Calculated properties

orthorhombic TaNbB$_2$ (Pmmn) by DFT-PBE -> formation energy per atom -0.81 eV/atom